Formula, Space group, System, Method, Result
BSe, "Fmm2, no. 42", -, HISS, calculated Eg^dir 4.550 eV; directionally averaged hole effective mass (harmonic mean) 0.683 m_e
InSSbSe2, "P3m1, no. 156", "two-dimensional crystal, 1-layer slab", HLE17, calculated Eg^dir 1.622 eV
Cs3TaO4, I-42m, -, TM, calculated Eg^dir 2.963 eV
RhSbSe4, "C2/m, no. 12", "two-dimensional crystal, N = 3 layers", DFT-LDA, calculated Eg^dir 0.893 eV